inward transport of nitrogen atoms at the (10-10)-oriented ruthenium surface, 4.3 nitrogen adatoms per square nanometer (3 per cell), all left on the surface but the most weakly bound, which moves from its best buried site no deeper than 2.15 Å to its best site 2.15 to 4.3 Å deep / BEEF-vdW on rescaled rev-vdW-DF2 geometries (remark: not checked against measurements) / overall energy barrier without zero-point correction: 2.11 eV